{"compound": "amorphous SiO2 with 4.1 OH per nm²", "system": "band of the Si-O stretch of OH bonded to Si (mixed with the bend of OH bonded to Si; motion of the slab's own bonds; the higher in wavenumber of 2 such; one mode per cell) at the reacting site before the step O-H* + SiMe3(OEt) → O-SiMe2(OEt)* + CH4, 1.5 nm² cell", "method": "DFT-PBEsol", "remark": "not checked against measurements; one small patch, and a learned potential made the glass", "infrared intensity per cell for polarization perpendicular to the surface [km/mol]": 0.0}